Lu2Mn2Si2C (C2/m) by DFT-r2SCAN → total magnetic moment per atom 0.00 μB per atom
WC-type HfS (P-6m2), face: (0 0 1) by r²SCAN+rVV10 → minimum surface energy among terminations of the (001) plane 1.61 J m-2, (001) work function for the energetically most favorable termination 5.75 eV
tetragonal AcFeN2 (P4/nmm) by r²SCAN+rVV10 → cell volume per atom 14.4 A^3/atom
orthorhombic Co2AlO4 (Imma) by DFT-r2SCAN → maximum on-site magnetic moment 2.39 μ_B, volume magnetization μ0M 0.00 T, energetic preference for ferromagnetism over the lowest-lying alternative ordering -19 meV per magnetic atom